DFT (r2SCAN) run on beta-Si3N4 (P63/m), Pd on Si's site, net spin 2 μB at charge -2 and 1 μB at charge -3 (remark: such values missed their lab check) finished: relaxation energy (charge -2, from the geometry of charge -3) = 1.55 eV, relaxation energy (charge -3, from the geometry of charge -2) = 0.90 eV
DFT (r2SCAN) run on monoclinic HfO2 (P21/c), Re on Hf's site, net spin 1 μB at charge -4 and 0 μB at charge -5 (remark: an unsure charge correction; such values missed their lab check) finished: relaxation energy (charge -4, from the geometry of charge -5) = 0.75 eV, Huang Rhys factor (charge -4, from the geometry of charge -5) = 20, effective phonon energy (charge -4, along the -4/-5 configuration coordinate) = 28 meV, relaxation energy (charge -5, from the geometry of charge -4) = 0.69 eV, Huang Rhys factor (charge -5, from the geometry of charge -4) = 18, effective phonon energy (charge -5, along the -4/-5 configuration coordinate) = 27 meV
DFT (r2SCAN) run on low quartz (SiO2), platinum-on-silicon substitution (Pt_Si), net spin 2 μB at charge 0 and 1 μB at charge -1 (remark: such values missed their lab check) finished: relaxation energy (charge 0, from the geometry of charge -1) = 0.94 eV, relaxation energy (charge -1, from the geometry of charge 0) = 0.97 eV
DD-r2SCAN run on InGaZnO4 (P2/m), Sn on In's site next to a vacancy of O, with its cations ordered, on the In site with 6 O neighbours at a mean 2.19 Å and the O site with 3 In + 1 Zn neighbours at a mean 2.12 Å, net spin 1 μB at charge +2 and 0 μB at charge +1 (remark: one charge is never the lowest (negative U); the pair isn't bound at some charges; such values missed their lab check) finished: relaxation energy (charge +2, from the geometry of charge +1) = 1.11 eV, Huang Rhys factor (charge +2, from the geometry of charge +1) = 41, effective phonon energy (charge +2, along the +2/+1 configuration coordinate) = 23 meV, relaxation energy (charge +1, from the geometry of charge +2) = 0.98 eV, Huang Rhys factor (charge +1, from the geometry of charge +2) = 35, effective phonon energy (charge +1, along the +2/+1 configuration coordinate) = 23 meV
DFT (r2SCAN) run on diamond cubic Si (Fd-3m), S on Si's site next to interstitial N, net spin 0 μB at charge +1 and 1 μB at charge 0 (remark: depends on the cell's size; such values missed their lab check) finished: relaxation energy (charge +1, from the geometry of charge 0) = 0.02 eV, Huang Rhys factor (charge +1, from the geometry of charge 0) = 0.79, effective phonon energy (charge +1, along the +1/0 configuration coordinate) = 28 meV, relaxation energy (charge 0, from the geometry of charge +1) = 0.02 eV, Huang Rhys factor (charge 0, from the geometry of charge +1) = 0.71, effective phonon energy (charge 0, along the +1/0 configuration coordinate) = 26 meV
HISS run on baddeleyite (ZrO2), tellurium-on-oxygen substitution (Te_O), on the O site with 3 Zr neighbours at a mean 2.09 Å, net spin 0 μB at charge 0 and 1 μB at charge -1 (remark: such values missed their lab check) finished: relaxation energy (charge 0, from the geometry of charge -1) = 0.95 eV, Huang Rhys factor (charge 0, from the geometry of charge -1) = 20, effective phonon energy (charge 0, along the 0/-1 configuration coordinate) = 39 meV, effective phonon energy (charge -1, along the 0/-1 configuration coordinate) = 36 meV
hybrid DFT (HSE06) run on diamond (C), hydrogen interstitial (H_i), net spin 0 μB at charge +1 and 1 μB at charge 0 (remark: such values missed their lab check) finished: relaxation energy (charge +1, from the geometry of charge 0) = 0.24 eV, Huang Rhys factor (charge +1, from the geometry of charge 0) = 3.3, effective phonon energy (charge +1, along the +1/0 configuration coordinate) = 73 meV, relaxation energy (charge 0, from the geometry of charge +1) = 1.22 eV, Huang Rhys factor (charge 0, from the geometry of charge +1) = 10, effective phonon energy (charge 0, along the +1/0 configuration coordinate) = 116 meV
DD-r2SCAN run on hexagonal La2O3 (P-3m1), Mn on La's site, net spin 2 μB at charge +4 and 1 μB at charge +3 (remark: the spin is unsure; may be a broken-symmetry spin state; such values missed their lab check) finished: relaxation energy (charge +4, from the geometry of charge +3) = 1.07 eV, Huang Rhys factor (charge +4, from the geometry of charge +3) = 44, effective phonon energy (charge +4, along the +4/+3 configuration coordinate) = 20 meV, relaxation energy (charge +3, from the geometry of charge +4) = 1.21 eV, Huang Rhys factor (charge +3, from the geometry of charge +4) = 46, effective phonon energy (charge +3, along the +4/+3 configuration coordinate) = 22 meV
DD-r2SCAN run on alpha-Al2O3 (R-3c), P on Al's site, net spin 1 μB at charge +1 and 0 μB at charge 0 (remark: one charge is never the lowest (negative U); such values missed their lab check) finished: relaxation energy (charge +1, from the geometry of charge 0) = 1.81 eV, Huang Rhys factor (charge +1, from the geometry of charge 0) = 25, effective phonon energy (charge +1, along the +1/0 configuration coordinate) = 66 meV, relaxation energy (charge 0, from the geometry of charge +1) = 1.98 eV, Huang Rhys factor (charge 0, from the geometry of charge +1) = 27, effective phonon energy (charge 0, along the +1/0 configuration coordinate) = 67 meV
hybrid DFT (HSE06) run on 4H-SiC, selenium-on-carbon substitution (Se_C), on the hexagonal site of C, net spin 1 μB at charge +1 and 0 μB at charge 0 (remark: such values missed their lab check) finished: relaxation energy (charge +1, from the geometry of charge 0) = 0.54 eV, Huang Rhys factor (charge +1, from the geometry of charge 0) = 10, effective phonon energy (charge +1, along the +1/0 configuration coordinate) = 48 meV, relaxation energy (charge 0, from the geometry of charge +1) = 0.33 eV, Huang Rhys factor (charge 0, from the geometry of charge +1) = 5.6, effective phonon energy (charge 0, along the +1/0 configuration coordinate) = 49 meV
hybrid DFT (HSE06) run on zinc-blende Si0.5Ge0.5 (F-43m, #216), silicon vacancy (V_Si), an ordered alloy, net spin 2 μB at charge 0 and 3 μB at charge -1, in a metastable form at charge 0 (remark: the spin is unsure; such values missed their lab check) finished: relaxation energy (charge 0, from the geometry of charge -1) = 0.08 eV, Huang Rhys factor (charge 0, from the geometry of charge -1) = 9.0, effective phonon energy (charge 0, along the 0/-1 configuration coordinate) = 9 meV, relaxation energy (charge -1, from the geometry of charge 0) = 0.13 eV, Huang Rhys factor (charge -1, from the geometry of charge 0) = 12, effective phonon energy (charge -1, along the 0/-1 configuration coordinate) = 11 meV
DFT (r2SCAN) run on wurtzite ZnO (P6_3mc, #186), oxygen vacancy (V_O), net spin 0 μB at charge +2 and 1 μB at charge +1 (remark: one charge is never the lowest (negative U); such values missed their lab check) finished: relaxation energy (charge +2, from the geometry of charge +1) = 1.10 eV, Huang Rhys factor (charge +2, from the geometry of charge +1) = 70, effective phonon energy (charge +2, along the +2/+1 configuration coordinate) = 13 meV, effective phonon energy (charge +1, along the +2/+1 configuration coordinate) = 13 meV
DD-r2SCAN run on wurtzite GaN, mercury-on-gallium substitution (Hg_Ga), net spin 2 μB at charge +1 and 1 μB at charge 0 (remark: such values missed their lab check) finished: relaxation energy (charge +1, from the geometry of charge 0) = 0.38 eV, Huang Rhys factor (charge +1, from the geometry of charge 0) = 15, effective phonon energy (charge +1, along the +1/0 configuration coordinate) = 17 meV, relaxation energy (charge 0, from the geometry of charge +1) = 0.49 eV, Huang Rhys factor (charge 0, from the geometry of charge +1) = 18, effective phonon energy (charge 0, along the +1/0 configuration coordinate) = 21 meV
DD-r2SCAN run on beta-Ga2O3 (C2/m), As on O's site, on the O site with 4 Ga neighbours at a mean 2.01 Å, net spin 0 μB at charge +5 and 1 μB at charge +4 (remark: it has rearranged away from the named sites; the same atoms are lower as another defect; one charge is never the lowest (negative U); an unsure charge correction; such values missed their lab check) finished: relaxation energy (charge +5, from the geometry of charge +4) = 2.13 eV, Huang Rhys factor (charge +5, from the geometry of charge +4) = 46, effective phonon energy (charge +5, along the +5/+4 configuration coordinate) = 43 meV, effective phonon energy (charge +4, along the +5/+4 configuration coordinate) = 31 meV